DFT (r2SCAN) gives an O atom (neighbours Ga at 1.86 Å (which has 3 O), In at 2.06 Å (5 O), In at 2.11 Å (5 O); 2.39 Å from the defect) at an O vacancy (charge 0; the missing O was bonded to 2 In and 1 Ga; nearest metals Ga at 1.6 Å, In at 1.9 Å, In at 2.6 Å, Ga at 3.1 Å and In at 3.6 Å) in a-In-Ga-O (cation ratio In:Ga = 2:1) (remark: not checked against measurements; a learned potential made the glass; with the core hole its sign may differ) an initial-state O 1s binding-energy shift (relative to its element's mean in the defect-free film) of -0.16 eV and an initial-state O 1s binding-energy shift (relative to the same atom without the defect) of 0.34 eV. HSE06 ΔSCF on r²SCAN geometries gives the nearest metal to an H on metal at an O vacancy holding one H (charge +1) in amorphous indium gallium zinc oxide with an atomic ratio of In:Ga:Zn = 1:1:2 (remark: not checked against measurements; a learned potential made the glass; some sites include a lasting rearrangement of the glass) a scatter (1σ) of the core-level Ga 2p binding-energy shift (over 9 sites where that is Ga) of 0.20 eV and a scatter (1σ) of the core-level Zn 2p binding-energy shift (over 12 sites where that is Zn) of 0.24 eV.